The neutral point defect V_O (site 3 of 7) in Gd₂CuS₂Te₂O₁₄ (P1̄, No. 2) (42-atom supercell) was studied in DD-RSH-CAM (remark: doubtful), where its calculated widest DOS gap near the Fermi level EF equals 6.030 eV.
A (100) slab of Nb₂Ni (I4/mcm, No. 140) (12.3-Å-thick slab) was studied in DFT (r2SCAN), where its surface energy equals 2.66 J m-2.
A (100) slab of CaHOF (Pmn2₁, No. 31) (8.8-Å-thick slab) was studied in hybrid DFT (HSE06), where its calculated direct gap Eg,dir equals 5.515 eV.
Within MS-B86bl, EuCdPb (P6₃mc, No. 186) is found to have a magnetic moment per atom of 2.35 μB/atom.
Within DFT (r2SCAN), BaCuSF (P4/nmm, No. 129) is found to have a ΔHf of -2.29 eV per atom.
A (110) slab of SrCuGe (I4₁md, No. 109) (6.1-Å-thick slab) was studied in DFT-PBEsol, where its WF equals 3.43 eV.
The point defect Zn_Ga in Ga₂Se₅ (I4/m, No. 87) (on 1 of 8 sublattice sites) was studied in DFT (LDA) (remark: doubtful: it includes the strain energy of another functional's geometry), where its ΔE_sub equals 1.01 eV.
Within v2-sregTM, ZrTiPt₂Si₂ (Pmc2₁, No. 26) is found to have a calculated band gap Eg of 0.00 eV.
Within r²SCAN+rVV10, a sheet of MnSeTe (P3m1) (1 layer) is found to have a mean density of states in a window of roughly ±0.2 eV centred on EF of 0.344 states/eV per atom, a spin polarization P close to the Fermi level of 75.30 % and a highest spin magnetic moment among all atomic sites of 3.473 μB.
The point defect Si_Ge in Hf₃Ru₄Ge (Pmmm, No. 47) (on 1 of 4 sublattice sites) was studied in DFT (r2SCAN), where its ΔE_sub equals -0.51 eV.
A neutral Ir vacancy in Mg2IrAl3 (R-3m) (24-atom cell) was studied in r²SCAN+SOC, where its mean density of states in a window of roughly ±0.4 eV centred on EF equals 0.320 states/eV per atom.
Within DFT-PBEsol, GdCuGe (P6₃/mmc, No. 194) is found to have a mean density of states in a window of roughly ±0.2 eV centred on EF of 0.284 states/eV per atom, a spin polarization P close to the Fermi level of 54.01 %, a G_VRH of 59.38 GPa, a Hill-averaged Young's modulus of 147.1 GPa, a c11 of 207.4 GPa and a c12 of 61.06 GPa.